Mg2SO (space group Cmmm) by r²SCAN => ε(0) 6.4